Simulation summary

compound; case; method; remark; result
h-BN; vacancy–hydrogen defect pair (v_N–H_i), at the measured lattice, charge +1, spin 1/2, about Cs symmetry, nucleus: B with 3 N at 1.44 to 1.49 Å, 2.43 Å from the atom with the most spin, mean of 2 alike; HSE06; this charge is never the stable one; "CQ(¹¹B) 3.57 MHz; quadrupole asymmetry parameter 0.27; spin-up minus spin-down electron count in the atom's Voronoi cell 0.006 electrons; PAW-sphere s spin population of the atom 0.001 electrons; PAW-sphere p spin population of the atom 0.004 electrons"
Si-I; boron–iron defect pair (B_Si–Fe_i), charge 0, spin 3/2, about C3v symmetry, nucleus: B with 4 Si at 2.07 to 2.13 Å and 1 Fe at 2.26 Å, part of the defect, 2.26 Å from the atom with the most spin; r2SCAN on HSE06 geometries; -; "CQ(¹¹B) -0.36 MHz; spin-up minus spin-down electron count in the atom's Voronoi cell 0.040 electrons"